PET-OMat-S (machine-learned potential) predicts that AuCu3Sn4 (#12) has a polycrystalline shear modulus in the Voigt-Reuss-Hill approximation of 30.50 GPa and a Hill Young's modulus EH of 80.71 GPa.
DFT-PBE gives LiCoAs(100) surface (#129) (3.8-Å-thick slab) an average nearest-neighbor distance ⟨dNN⟩ of 2.364 Å, a film thickness (nucleus to nucleus) of 2.170 Å and a shortest interatomic contact of 2.278 Å.